{"compound": "second transition state in the aqueous oxidation of the Si-H bond of SiH(SiH3)2-H (a cluster model of silicon) by H2O2", "system": "1 further explicit water, etchant at 1 mol/L, multistep oxidation; at this point: H-O forms, Si-H breaks and O-O breaks", "method": "B3LYP-D4/C-PCM", "Si–H distance to the leaving group [angstrom]": 1.538, "imaginary frequency magnitude [1/cm]": 478}